Computed values

Crystal; Symmetry; Theory; Cell volume per atom [Å3/atom]
Ba2AcPb; Fm-3m; r2SCAN+rVV10; 42.3
CuBeGaCl6; Cc; r2SCAN meta-GGA; 33.4
BaMo3B3; Pm-3n; r2SCAN meta-GGA; 16.3
AlOBr; Pmmn; r2SCAN+rVV10; 16.4
beta-PtO2; -; r2SCAN meta-GGA; 10.7
Hg2InTaO6; R-3; r2SCAN meta-GGA; 12.8
SmLu2Pd2; R3; r2SCAN meta-GGA; 23.7
Ba2LuIn3O8; Pmc21; r2SCAN meta-GGA; 14.4